Task: estimate the r2SCAN on r2SCAN+rVV10 geometries result for a Si atom (in SiH2; bonded to 2 H, and to O and Ge of the surface) of reacted Si2H6 (split into H3OSi (with OH from the slab, on Ge) and H4Si (with no bond to the surface)) on Ge(100)-2×1 surface saturated with H–Ge–Ge–OH dimers, all oriented the same way within a row (coverage = 0.78/nm2) (remark: other products may be lower).
Answer: ground-state Bader charge of Si 2.30 e, Q_Bader of Si (final state, incl. core-hole charge) 1.52 e and adsorbate's uptake of Bader electrons in response to core ionisation (overstates the charge transfer) 0.93

Task: estimate the r²SCAN result for a Ca–Si defect pair (Ca_Hf–Si_Hf) in monoclinic HfO2 in P21/c (charge -2, atom: Si with 4 O at 1.62 to 1.72 Å, part of the defect).
Answer: ground-state Bader charge of Si 3.16 e

Q: What does r2SCAN on r2SCAN+rVV10 geometries give for a surface Si atom (bonded to 3 Si and Ge, and to Ru of the adsorbate; 1.7 Å below the adsorbate-free surface's top heavy atom) beside intact adsorbed Ru(EtCp)2 on clean p(2×2)-reconstructed Si0.5Ge0.5(100) surface with asymmetric dimers (coverage = 0.82/nm2) (remark: one random arrangement of the alloy; partly dissociated, with a bond stretched by over 18%)?
A: The ground-state Bader charge of Si is -0.10 e and the Q_Bader of Si (final state, incl. core-hole charge) is -1.14 e.

Task: estimate the r²SCAN result for C on Si's site next to Ti on Si's site in β-Si3N4 in P63/m (charge -2) (remark: the ground state's spin is unsure).
Answer: Bader effective charge of an individual Si atom at a distance of 3.7 Å from the defect center 3.09 e, Bader effective charge of an individual Si atom at a distance of 4.0 Å from the defect center 3.07 e, Bader effective charge of an individual Si atom at a distance of 4.2 Å from the defect center 3.08 e and Bader effective charge of an individual Si atom at a distance of 4.5 Å from the defect center 3.07 e

Task: estimate the r2SCAN on r2SCAN+rVV10 geometries result for a Si atom (in SiH3; bonded to 3 H, and to O of the surface) of the adsorbed product of the step O-H* + SiH3(NiPr2) → O-SiH3* + HNiPr2 on (0001) face of hexagonal-phase La2O3 after hydroxylation, with OH at an areal density of 10.0 nm⁻² (coverage = 0.83/nm2) (remark: one of several forms of this termination; the surface is metastable, as it has a lower form; the product may have lower forms; a little less sure, as it converged slowly).
Answer: Q_Bader of Si (final state, incl. core-hole charge) 2.20 e and adsorbate's uptake of Bader electrons in response to core ionisation (overstates the charge transfer) 0.33

Q: What does r2SCAN on r2SCAN+rVV10 geometries give for a surface Si atom (bonded to 3 Co and Si, and to O of the adsorbate; 0.6 Å above the adsorbate-free surface's top heavy atom) beside intact adsorbed RuO4 on bare CoSi2(111), ending in a Si-Co-Si trilayer (coverage 0.91 per nm²) (remark: partly dissociated, with a bond stretched by over 18%; may be in another magnetic state; at best metastable, as a reacted form is lower; a bond of the surface opens)?
A: The ground-state Bader charge of Si is 1.20 e and the Q_Bader of Si (final state, incl. core-hole charge) is 0.60 e.

Task: estimate the r2SCAN on r2SCAN+rVV10 geometries result for a surface Si atom (bonded to 4 Ni and Si, and to C of the adsorbate; level with the adsorbate-free surface's top heavy atom) beside intact adsorbed RuCp2 on bare NiSi(010), in the setting Pnma, whose b is the shortest axis (coverage 0.89 per nm²) (remark: the thin slab distorts; the surface is metastable, as it has a lower form; partly dissociated, with a bond stretched by over 18%).
Answer: ground-state Bader charge of Si 0.82 e and Q_Bader of Si (final state, incl. core-hole charge) -0.05 e

Task: estimate the r2SCAN on r2SCAN+rVV10 geometries result for a Si atom (bonded to 3 H and N, and to 2 Cu of the surface) of intact adsorbed (di-sec-butylamino)silane on bare Cu(111) (coverage 1.14 per nm²).
Answer: ground-state Bader charge of Si 2.35 e, Q_Bader of Si (final state, incl. core-hole charge) 1.33 e and adsorbate's uptake of Bader electrons in response to core ionisation (overstates the charge transfer) 0.99

Task: estimate the r2SCAN on r2SCAN+rVV10 geometries result for a surface Si atom (bonded to 3 Si, and to S of the adsorbate; 0.6 Å below the adsorbate-free surface's top heavy atom) beside adsorbed atomic S on Si(111), with one H on each top Si atom (coverage 0.87 per nm²) (remark: at best metastable, as a reacted form is lower; a bond of the surface opens).
Answer: ground-state Bader charge of Si 0.36 e and Q_Bader of Si (final state, incl. core-hole charge) -0.86 e